shorted metal-ferroelectric-metal structure of Pca2_1 Hf0.5Zr0.5O2(001) with Ti-terminated TiN(111) as top and bottom electrodes, 8 cation planes thick, ordered alloy, rock-salt TiN strained to fit the film, abrupt single-domain model, polarization counted from cubic fluorite, with 1/2 N added for each outermost cation at its top interface, polarized away from the top interface, at the interface that the polarization points toward / r2SCAN+rVV10 (remark: not checked against measurements; the film became distorted at an interface; the film reconstructed here) / density of atomic contacts across the interface between film-side O and electrode-side Ti: 22.7 per nm² / minimum O(film)–Ti(electrode) interatomic distance d_min: 2.08 angstrom / mean interfacial bond length between film O and electrode Ti: 2.18 angstrom / density of atomic contacts across the interface between film-side Hf and electrode-side Ti: 12.6 per nm² / minimum Hf(film)–Ti(electrode) interatomic distance d_min: 2.87 angstrom / mean interfacial bond length between film Hf and electrode Ti: 3.27 angstrom
shorted metal-ferroelectric-metal structure of Pca2_1 HfO2(001) with Ti-terminated TiN(111) as top and bottom electrodes, 8 cation planes thick, rock-salt TiN strained to fit the film, abrupt single-domain model, polarization counted from cubic fluorite, at the interface that the polarization points away from / r2SCAN+rVV10 (remark: not checked against measurements) / density of atomic contacts across the interface between film-side O and electrode-side Ti: 22.9 per nm² / minimum O(film)–Ti(electrode) interatomic distance d_min: 2.07 angstrom / mean interfacial bond length between film O and electrode Ti: 2.16 angstrom / density of atomic contacts across the interface between film-side Hf and electrode-side Ti: 28.0 per nm² / minimum Hf(film)–Ti(electrode) interatomic distance d_min: 2.92 angstrom / mean interfacial bond length between film Hf and electrode Ti: 3.45 angstrom